Simulation summary

polar o-phase of ZrO2 (Pca2₁), (011) film, ε_xx = ε_yy = +1% | r2SCAN+rVV10 | density 5.967 g/cc | effective polar phonon frequency ω_eff 297 cm⁻¹